According to r²SCAN, the (101) surface of BaCuSeF [P4/nmm] (ending in Ba over CuF, from the bulk band edges) has an electron affinity (EA) of 0.43 eV.
According to HSE06, the (131) facet of magnesium chromium sulfide (Mg$_5$CrS$_6$) [C2/m, #12] (top layer Mg$_5$CrS$_6$, then Mg$_5$CrS$_6$, from the bulk band edges) has an electron affinity (EA) of 2.42 eV.
According to r2SCAN+rVV10, the (110) facet of indium aluminum arsenide (In$_3$AlAs$_4$) [P$\bar{4}$3m, #215] (top layer As, then 2 In, from the bulk band edges) has an electron affinity (EA) of 4.49 eV.
According to HSE06, the orthorhombic KCN(100) surface [Pmmn, #59] (top layer a half-occupied layer of KCN, then KCN, from the bulk band edges) has an electron affinity (EA) of 0.18 eV.
At the r²SCAN level, the SnBeAsP(110) surface [I2$_1$2$_1$2$_1$, #24] (top layer As, then BeSn, from the bulk band edges) shows an electron affinity (EA) of 4.16 eV.
According to HSE06, the BaZn$_3$B$_2$O$_6$F$_2$(0001) surface [P$\bar{3}$, #147] (top layer a half-occupied layer of Ba, then F, from the bulk band edges) has an electron affinity (EA) of 0.36 eV.
According to HSE06, the (101) surface of CrTaF6 [I4/mmm] (ending in 2 F over F, from the bulk band edges) has an electron affinity (EA) of 3.30 eV.
According to r²SCAN, the (10$\bar{1}$1) facet of barium hafnium ruthenium oxide (Ba$_4$HfRu$_3$O$_{12}$) [R$\bar{3}$m, #166] (top layer a half-occupied layer of Hf, then Ba, from the bulk band edges) has an electron affinity (EA) of 3.30 eV.
According to HSE06, the (010) surface of SnP2O3Cl8 [P-1] (ending in Cl over Cl, Cl and Cl, from the bulk band edges) has an electron affinity (EA) of 3.53 eV.
At the r2SCAN+rVV10 level, the Na$_4$Ge$_2$Se$_5$(001) surface [P$\bar{1}$, #2] (top layer a half-occupied layer of Na, then Se, from the bulk band edges) shows an electron affinity (EA) of 2.61 eV.
At the r2SCAN+U level, the (110) surface of CrTiMoO6 [P42nm] (ending in 3 O over Cr2Ti2Mo2O6, from the bulk band edges) shows an electron affinity (EA) of 5.35 eV.
At the HSE06 level, the perovskite HfSrS$_3$(100) surface (top layer 2 S, then Sr, from the bulk band edges) shows an electron affinity (EA) of 4.42 eV.
At the r²SCAN level, the (101) facet of barium cerium iron sulfide (BaCe$_2$FeS$_5$) [I4/mcm, #140] (top layer a half-occupied layer of S, then S, Ce and S, from the bulk band edges) shows an electron affinity (EA) of 4.34 eV.
At the r²SCAN level, the cubic perovskite SnBaO$_3$(110) surface (top layer a half-occupied layer of O, then BaSnO, from the bulk band edges) shows an electron affinity (EA) of 5.23 eV. In experiments on SnBaO3 (Pm-3m), the electron affinity is 3.91 eV.
At the r2SCAN+rVV10 level, the (101) surface of C7H6AgF3N4O3S [P21] (ending in H over F (out of CNHF), CNH (out of CNHF) and 2 C, from the bulk band edges) shows an electron affinity (EA) of 1.92 eV.
At the HSE06 level, the (110) surface of MgAlON [Pca21] (ending in O over Mg, from the bulk band edges) shows an electron affinity (EA) of 0.99 eV.
At the r2SCAN+U level, the (0001) facet of barium calcium iron oxide (BaCaFe$_4$O$_8$) [P$\bar{3}$1m, #162] (top layer a half-occupied layer of Ca, then 3 O, from the bulk band edges) shows an electron affinity (EA) of 0.52 eV.
At the r²SCAN level, the (010) surface of BaCoS2 [P-1] (ending in S over Ba, from the bulk band edges) shows an electron affinity (EA) of 3.38 eV.
According to r²SCAN, the (10-10) surface of Li8SiO6 [P63cm] (ending in Li over LiO, from the bulk band edges) has an electron affinity (EA) of -0.49 eV.
According to HSE06, the (110) facet of lanthanum magnesium niobium nitride (LaMg$_2$NbN$_4$) [Pmn2$_1$, #31] (top layer La, then N, from the bulk band edges) has an electron affinity (EA) of 0.20 eV.
According to HSE06, the (100) surface of BaCa(CO3)2 [P21/m] (ending in O over 2 O, from the bulk band edges) has an electron affinity (EA) of 0.31 eV.
According to HSE06, the (114) surface of HfZrO4 [I41/a] (ending in 4 O over HfZr, from the bulk band edges) has an electron affinity (EA) of 3.02 eV.
At the HSE06 level, the Pb$_3$P$_2$S$_8$(100) surface [P2$_1$3, #198] (top layer S (out of 3 S), then S, Pb, 2 S (out of 3 S) and P, from the bulk band edges) shows an electron affinity (EA) of 3.47 eV.
According to r2SCAN+rVV10, the (11$\bar{1}$) facet of cesium mercury chloride (CsHg$_5$Cl$_{11}$) [C2/m, #12] (top layer a half-occupied layer of CsCl$_2$, then Cl, from the bulk band edges) has an electron affinity (EA) of 3.95 eV.
According to HSE06, the Al$_2$Se$_3$O$_9$(11$\bar{2}$2) surface [P6$_3$/m, #176] (top layer O (out of SeO), then 2 O (out of 3 O), SeO, 2 Al (out of Al$_2$SeO), SeO (out of Al$_2$SeO), O (out of 3 O), Se (out of SeO) and 3 O, from the bulk band edges) has an electron affinity (EA) of 1.54 eV.
At the HSE06 level, the MgCu$_2$SiSe$_4$(103) surface [I$\bar{4}$2m, #121] (top layer Se, then Si, from the bulk band edges) shows an electron affinity (EA) of 3.79 eV.
At the r2SCAN+rVV10 level, the HgAg$_2$GeTe$_3$S(010) surface [Cm, #8] (top layer Te, then Ag, from the bulk band edges) shows an electron affinity (EA) of 5.10 eV.
At the HSE06 level, the KNO$_3$(11$\bar{2}$0) surface [R3m, #160] (top layer O, then KNO, from the bulk band edges) shows an electron affinity (EA) of 2.44 eV.
At the HSE06 level, the (101) facet of copper indium gallium sulfide (Cu$_2$InGaS$_4$) [I$\bar{4}$, #82] (top layer Cu, then S, from the bulk band edges) shows an electron affinity (EA) of 4.21 eV.
According to HSE06, the gamma-Ge$_3$N$_4$(111) surface (top layer a half-occupied layer of Ge, then 4 N, from the bulk band edges) has an electron affinity (EA) of 2.98 eV.
At the HSE06 level, the (110) facet of aluminum tin oxide (Al$_4$SnO$_7$) [Pmn2$_1$, #31] (top layer O, then Sn, from the bulk band edges) shows an electron affinity (EA) of 2.26 eV.
According to HSE06, the CuOHF(010) surface [P2$_1$/c, #14] (top layer OH, then CuF, from the bulk band edges) has an electron affinity (EA) of 3.46 eV.